Task: estimate the r2SCAN result for Cl substituting for O (site 4 of 8) in Mg3Cd2Zn3O8 (space group Cm) (1 in 16).
Answer: substitution energy E_sub 2.91 eV